Calculated properties

We ran LAK on r²SCAN geometries on an In atom (neighbours O at 2.07, 2.22, 2.24 and 2.29 Å; H at 1.78 Å; nearest metal In at 3.29 Å; 1.78 Å from the defect) at an O vacancy holding two H (charge +2; as one H on metal and a hydroxyl; the missing O was bonded to 3 In and 1 Zn; nearest metals In at 2.0 Å, Zn at 2.3 Å, In at 2.4 Å, In at 2.8 Å and Zn at 2.8 Å) in amorphous In-Ga-Zn oxide (In:Ga:Zn = 2:1:3) (remark: such values missed their lab check, which had only other elements; a learned potential made the glass) and found that its ¹¹⁵In C_Q is -446 MHz and its electric field gradient asymmetry parameter is 0.41.

When an In atom (neighbours O at 2.12, 2.15, 2.15 and 2.30 Å; H at 1.82 Å; nearest metal Zn at 3.04 Å; 1.82 Å from the defect) at interstitial H (charge -1; as H on metal; nearest metals In at 1.8 Å, Ga at 1.9 Å, In at 2.5 Å, Zn at 2.6 Å and In at 3.2 Å) in amorphous indium gallium zinc oxide with an atomic ratio of In:Ga:Zn = 2:3:1 is calculated with LAK on r²SCAN geometries (remark: such values missed their lab check, which had only other elements; a learned potential made the glass; usually not the lowest form at this charge), the ¹¹⁵In C_Q is 259 MHz and the electric field gradient asymmetry parameter is 0.40.

We ran LAK on r²SCAN geometries on an In atom (bonded to 6 O; to 5 O without the defect; 3.84 Å from the defect) at an O vacancy holding one H (charge -1; as H on metal; the missing O was bonded to 1 In and 2 Ga; nearest metals Ga at 1.8 Å, Ga at 2.0 Å, In at 2.4 Å, Ga at 2.8 Å and In at 3.1 Å) in a-In-Ga-O (cation ratio In:Ga = 2:1) (remark: such values missed their lab check, which had only other elements; a learned potential made the glass; it may ionize in a larger cell; metals trap two of the electrons, and in HSE06 such forms are almost never as stable as charge +1) and found that its ¹¹⁵In C_Q is 304 MHz.

We ran HSE06 on r²SCAN geometries on an In atom (bonded to 6 O; 3.77 Å from the defect) at an O vacancy with one H 2.1 Å away (charge -1; as H on metal; the missing O was bonded to 3 Ga; the metals nearest to the vacant site are Ga at 1.7 Å, In at 1.7 Å, Ga at 2.7 Å, Ga at 3.3 Å and Ga at 3.4 Å) in a-In-Ga-O (cation ratio In:Ga = 1:1) (remark: such values missed their lab check, which had only other elements; a learned potential made the glass; metals trap two of the electrons, and in HSE06 such forms are almost never as stable as charge +1; includes a lasting rearrangement of the glass) and found that its ¹¹⁵In C_Q is 107 MHz.

We ran r²SCAN with semicore states on an In atom (bonded to 5 O at 2.04 to 2.18 Å) in a-In-Zn-O (cation ratio In:Zn = 5:1) (pristine structure from quench run 6) (remark: such values missed their lab check, which had only other elements; a learned potential made the glass) and found that its ¹¹⁵In C_Q is -237 MHz.

We ran r²SCAN with semicore states on an In atom (bonded to 6 O at 2.06 to 2.29 Å) (the lower in coupling of 2 such) in amorphous indium gallium zinc oxide with an atomic ratio of In:Ga:Zn = 10:1:1 (pristine structure from quench run 5) (remark: such values missed their lab check, which had only other elements; a learned potential made the glass) and found that its ¹¹⁵In C_Q is -208 MHz.

When an In atom (bonded to 6 O; 2.95 Å from the defect) at interstitial H (charge -1; as a hydroxyl; nearest metals In at 2.4 Å, In at 2.5 Å, In at 2.6 Å, Zn at 2.6 Å and In at 2.9 Å) in amorphous In-Zn oxide (In:Zn = 2:1) is calculated with LAK on r²SCAN geometries (remark: such values missed their lab check, which had only other elements; a learned potential made the glass; the structure isn't a minimum in HSE06; it may ionize in a larger cell; metals trap two of the electrons, and in HSE06 such forms are almost never as stable as charge +1; includes a lasting rearrangement of the glass), the ¹¹⁵In C_Q is 159 MHz.

When an In atom (bonded to 6 O at 2.13 to 2.35 Å) in amorphous indium gallium zinc oxide with an atomic ratio of In:Ga:Zn = 4:1:1 (pristine structure from quench run 7) is calculated with r²SCAN with semicore states (remark: such values missed their lab check, which had only other elements; a learned potential made the glass), the ¹¹⁵In C_Q is -120 MHz.